DFT results

Formula & Symmetry & Theory & Remark & Highest phonon wavenumber at q = 0 (without LO–TO splitting) [cm^-1] \\
\hline
MgIn2Se4 & No. 11 & r2SCAN+rVV10 & without LO-TO splitting & 307 \\
Na2TiO3 & C2/c & HSE06 & without LO-TO splitting & 813 \\